DFT (r2SCAN) predicts that Li2CuCl3 in No. 44 has a distance between the nearest copper and chlorine atoms of 2.33 Å and a distance between the nearest lithium and chlorine atoms of 2.35 Å.

r²SCAN+rVV10 gives C6H5IO in P21/c an avg. Bader vol. (C) of 11.3 Å^3, an avg. Bader vol. (H) of 6.3 Å^3, an avg. Bader vol. (O) of 15.2 Å^3 and an avg. Bader vol. (I) of 28.3 Å^3.

DFT (r2SCAN) gives Sc4ZrCu5 in P4/mmm a distance between the nearest scandium and copper atoms of 2.79 Å and a distance between the nearest zirconium and copper atoms of 2.84 Å.

DFT (r2SCAN) predicts that Na2EuSiO4 in No. 121 has an energy offset ΔE to the next same-spin valence band of 0.00 eV.

DFT (r2SCAN) gives Rh5Ga2As in Pbam an intraband plasma frequency of 2.56 eV, an rms band velocity at the Fermi level of 2.22 ×10⁵ m/s, a bulk resistivity × electron mean free path of 18.2 ×10⁻¹⁶ Ω m², a minimum plasma frequency of 2.22 eV, a largest principal plasma frequency of 2.96 eV and a resistivity–mean free path product along the best axis of 14.2 ×10⁻¹⁶ Ω m².

DFT (r2SCAN) gives Cu2TiS3 in No. 9 an energy above hull (E_hull) of 41 meV/atom, a cohesive energy per atom of 4.44 eV/atom and a mass per unit volume of 4.04 g/cm3.

DFT (r2SCAN) predicts that HfNb2Mo in No. 71 has a Hf 5d PDOS at EF (states/eV/Hf atom) of 0.72, a Nb 4d PDOS at EF (states/eV/Nb atom) of 0.99 and a Mo 4d PDOS at EF (states/eV/Mo atom) of 0.81.

r²SCAN + spin-orbit coupling predicts that C10H9NO6 in P-1 has a valence-band spin-splitting energy of 0.00 meV, a VB spin-splitting coefficient α of 0.00 eV Å, a spin-splitting energy ΔE (CB) of 0.00 meV and a spin-splitting coefficient αCB of 0.00 eV Å.

DFT (r2SCAN) gives FeCu4Zn5 in P4/mmm an avg. Bader vol. (Fe) of 12.7 Å^3, an avg. Bader vol. (Cu) of 12.5 Å^3 and an avg. Bader vol. (Zn) of 12.4 Å^3.

r²SCAN+U predicts that NiFe(BO3)2 in R-3 has a calculated band gap Eg of the nonmetallic spin channel of 2.43 eV.

r²SCAN+rVV10 gives CPONCl2 in No. 14 an electron occupation of the 2p subshell per carbon atom of 1.8, an occupied C 2p band centre relative to the VBM of -6.11 eV, an electron occupation of the 3p subshell per phosphorus atom of 2.1, an occupied P 3p band centre relative to the VBM of -4.14 eV, an electron occupation of the 2p subshell per oxygen atom of 4.5 and an occupied O 2p band centre relative to the VBM of -5.28 eV.

DFT (r2SCAN) gives Zr4Rh7Ga6 in No. 229 a C_abs/V of a small sphere in water (400–700 nm) of 12 μm²/μm³ and a C_abs/V of a small sphere in water (700–1350 nm) of 4.0 μm²/μm³.

DFT (r2SCAN) predicts that La3Ni2B2N3 in No. 139 has an interband imaginary permittivity ε″ at 3 eV of 9.2 and an interband imaginary permittivity ε″ at 5 eV of 5.4.

DFT (r2SCAN) gives Sr4PdZn in C2/c a stiffness coefficient c11 of 40.3 GPa, a stiffness coefficient c12 of 9.9 GPa, a stiffness coefficient c13 of 15.8 GPa, a stiffness coefficient c22 of 33.8 GPa, a stiffness coefficient c23 of 11.4 GPa and a stiffness coefficient c33 of 41.1 GPa.

r²SCAN + spin-orbit coupling gives AcIO5 in No. 15 a r2SCAN band gap with spin-orbit coupling of 2.03 eV.

DFT (r2SCAN) predicts that NaAcNbN3 in No. 15 has a zz component of the Nb electric-field-gradient tensor in its principal axis system of 9.71 ×10²¹ V/m², a Nb-site field-gradient asymmetry parameter of 0.83, a modulus of the niobium nuclear quadrupole coupling e²Qq/h of 75.1 MHz and a highest Nb NQR frequency of 11.8 MHz.